Calculated properties

1. (100)-oriented TiPtSi2 surface [Pmn21, No. 31], 4.0 Å slab: PET-MAD-S 1.6 (machine-learned potential) specific surface energy 1.3 J m⁻²
2. (001)-oriented MoGe surface [P213, No. 198], 4.9 Å slab: PET-OMAD-S (machine-learned potential) specific surface energy 1.8 J m⁻²
3. (010)-oriented HfWO4 surface [Cmmm, No. 65], 13.9 Å slab: LDA (remark: doubtful: it includes the strain energy of another functional's geometry) specific surface energy 1.2 J m⁻²
4. (11-20)-oriented TiWC2 surface [R-3m, No. 166], 7.6 Å slab: PET-OMat-S (machine-learned potential) specific surface energy 2.6 J m⁻²
5. (100)-oriented NbMo2 surface [Fmmm, No. 69], 7.9 Å slab: PBEsol specific surface energy 3.4 J m⁻²
6. (100)-oriented Ga4AlP4As surface [Imm2, No. 44], 7.8 Å slab: PBEsol specific surface energy 0.8 J m⁻²
7. (11-20)-oriented wurtzite BeTe surface [P63mc, No. 186], 8.0 Å slab: SevenNet-0 (machine-learned potential) specific surface energy 0.4 J m⁻²
8. (110)-oriented TaRu2Al surface [P4/mmm, No. 123], 4.4 Å slab: r2SCAN (remark: doubtful: it includes the strain energy of another functional's geometry) specific surface energy 2.5 J m⁻²